Computed values

r2SCAN meta-GGA run on SrZnAl₃ (I4mm) finished: interband ε_2 at 0.5 eV = 27, interband ε_2 at 0.75 eV = 39, interband ε_2 at 1 eV = 23, interband ε_2 at 1.25 eV = 19, interband ε_2 at 1.5 eV = 21, interband ε_2 at 2 eV = 29
r2SCAN meta-GGA run on Ti₂V₂Al (I4/mmm) finished: interband ε_2 at 3 eV = 19, interband ε_2 at 5 eV = 6.4
r2SCAN meta-GGA run on Ta₂Pd (P4/nmm) finished: interband ε_2 at 3 eV = 17, interband ε_2 at 5 eV = 12
r2SCAN meta-GGA run on YPt2Zn3 (P6/mmm) finished: interband ε_2 at 3 eV = 6.6, interband ε_2 at 5 eV = 9.1
r2SCAN meta-GGA run on ScPd₆Ga (Cmmm) finished: interband ε_2 at 3 eV = 16, interband ε_2 at 5 eV = 6.8
r²SCAN+rVV10 run on PtBi₄ (C2/c) finished: interband ε_2 at 0.5 eV = 57, interband ε_2 at 0.75 eV = 44, interband ε_2 at 1 eV = 40, interband ε_2 at 1.25 eV = 40, interband ε_2 at 1.5 eV = 34, interband ε_2 at 2 eV = 25
r2SCAN meta-GGA run on Ba2Ca3Pt2 (C2/m) finished: interband ε_2 at 3 eV = 6.1, interband ε_2 at 5 eV = 3.6
r2SCAN meta-GGA run on Lu₂Pt (Pnma) finished: interband ε_2 at 3 eV = 8.4, interband ε_2 at 5 eV = 8.6
r2SCAN meta-GGA run on Mg₂Pd₄SnSb (R3̄m) finished: interband ε_2 at 0.5 eV = 46, interband ε_2 at 0.75 eV = 25, interband ε_2 at 1 eV = 8.7, interband ε_2 at 1.25 eV = 5.1, interband ε_2 at 1.5 eV = 4.5, interband ε_2 at 2 eV = 3.3
r2SCAN meta-GGA run on antiperovskite Co₃SnC finished: interband ε_2 at 3 eV = 10, interband ε_2 at 5 eV = 18
r2SCAN meta-GGA run on La₃Sc₇Pt₄ (C2/m) finished: interband ε_2 at 0.5 eV = 90, interband ε_2 at 0.75 eV = 53, interband ε_2 at 1 eV = 30, interband ε_2 at 1.25 eV = 26, interband ε_2 at 1.5 eV = 22, interband ε_2 at 2 eV = 18
r2SCAN meta-GGA run on Ca₃GaN (Pm3̄m) finished: interband ε_2 at 3 eV = 2.6, interband ε_2 at 5 eV = 3.3
r2SCAN meta-GGA run on Ni₃Al₂ (Fdd2) finished: interband ε_2 at 0.5 eV = 92, interband ε_2 at 0.75 eV = 50, interband ε_2 at 1 eV = 33, interband ε_2 at 1.25 eV = 22, interband ε_2 at 1.5 eV = 19, interband ε_2 at 2 eV = 17
r2SCAN meta-GGA run on V₂WIr₅ (Pbam) finished: interband ε_2 at 0.5 eV = 97, interband ε_2 at 0.75 eV = 97, interband ε_2 at 1 eV = 86, interband ε_2 at 1.25 eV = 62, interband ε_2 at 1.5 eV = 48, interband ε_2 at 2 eV = 36
r2SCAN meta-GGA run on La₈Ag₂In (C2/m) finished: interband ε_2 at 3 eV = 9.0, interband ε_2 at 5 eV = 4.3
r2SCAN meta-GGA run on Ni2RuSe4 (P-1) finished: interband ε_2 at 0.5 eV = 45, interband ε_2 at 0.75 eV = 35, interband ε_2 at 1 eV = 30, interband ε_2 at 1.25 eV = 27, interband ε_2 at 1.5 eV = 23, interband ε_2 at 2 eV = 19
r2SCAN meta-GGA run on ZrPd₆Al (P4/mmm) finished: interband ε_2 at 3 eV = 14, interband ε_2 at 5 eV = 7.6
r2SCAN meta-GGA run on V4Mo5Cr (P4/mmm) finished: interband ε_2 at 0.5 eV = 56, interband ε_2 at 0.75 eV = 35, interband ε_2 at 1 eV = 37, interband ε_2 at 1.25 eV = 37, interband ε_2 at 1.5 eV = 33, interband ε_2 at 2 eV = 28
r2SCAN meta-GGA run on VNi₆Zn₅ (Cmmm) finished: interband ε_2 at 0.5 eV = 75, interband ε_2 at 0.75 eV = 35, interband ε_2 at 1 eV = 29, interband ε_2 at 1.25 eV = 36, interband ε_2 at 1.5 eV = 37, interband ε_2 at 2 eV = 27
r2SCAN meta-GGA run on La₂Ag₃Ga (Imm2) finished: interband ε_2 at 3 eV = 6.7, interband ε_2 at 5 eV = 6.1
r²SCAN+rVV10 run on La₄Bi₂PS (Imma) finished: interband ε_2 at 0.5 eV = 8.4, interband ε_2 at 0.75 eV = 2.8, interband ε_2 at 1 eV = 4.2, interband ε_2 at 1.25 eV = 7.6, interband ε_2 at 1.5 eV = 8.3, interband ε_2 at 2 eV = 6.6
r2SCAN meta-GGA run on Ni6Au2NS (R-3m) finished: interband ε_2 at 0.5 eV = 63, interband ε_2 at 0.75 eV = 49, interband ε_2 at 1 eV = 24, interband ε_2 at 1.25 eV = 21, interband ε_2 at 1.5 eV = 19, interband ε_2 at 2 eV = 12
r2SCAN meta-GGA run on AgZn3 (Pmmn) finished: interband ε_2 at 0.5 eV = 58, interband ε_2 at 0.75 eV = 25, interband ε_2 at 1 eV = 12, interband ε_2 at 1.25 eV = 9.2, interband ε_2 at 1.5 eV = 9.4, interband ε_2 at 2 eV = 27
r2SCAN meta-GGA run on La₈GaAl₂ (C2/m) finished: interband ε_2 at 3 eV = 11, interband ε_2 at 5 eV = 4.9
r2SCAN meta-GGA run on V₂Rh₉Ir (P4/mmm) finished: interband ε_2 at 3 eV = 20, interband ε_2 at 5 eV = 5.0
r2SCAN meta-GGA run on Hf₃Co₂In₃ (P6̄2m) finished: interband ε_2 at 0.5 eV = 49, interband ε_2 at 0.75 eV = 37, interband ε_2 at 1 eV = 21, interband ε_2 at 1.25 eV = 25, interband ε_2 at 1.5 eV = 26, interband ε_2 at 2 eV = 28
r2SCAN meta-GGA run on CoNi₄Zn₅ (P4/mmm) finished: interband ε_2 at 0.5 eV = 46, interband ε_2 at 0.75 eV = 52, interband ε_2 at 1 eV = 29, interband ε_2 at 1.25 eV = 22, interband ε_2 at 1.5 eV = 20, interband ε_2 at 2 eV = 14
r2SCAN meta-GGA run on Sc2AgZn3 (Pmm2) finished: interband ε_2 at 3 eV = 7.6, interband ε_2 at 5 eV = 9.7
r2SCAN meta-GGA run on Hf₂ZrNi₂ (P4/mbm) finished: interband ε_2 at 0.5 eV = 82, interband ε_2 at 0.75 eV = 67, interband ε_2 at 1 eV = 59, interband ε_2 at 1.25 eV = 47, interband ε_2 at 1.5 eV = 31, interband ε_2 at 2 eV = 20
r2SCAN meta-GGA run on Ni₂B (Fddd) finished: interband ε_2 at 0.5 eV = 69, interband ε_2 at 0.75 eV = 48, interband ε_2 at 1 eV = 40, interband ε_2 at 1.25 eV = 34, interband ε_2 at 1.5 eV = 27, interband ε_2 at 2 eV = 20
r²SCAN+rVV10 run on La₄SI₅ (C2/m) finished: interband ε_2 at 3 eV = 2.2, interband ε_2 at 5 eV = 4.4
r2SCAN meta-GGA run on Sc₄Zn₂InGa (R3̄m) finished: interband ε_2 at 3 eV = 13, interband ε_2 at 5 eV = 7.8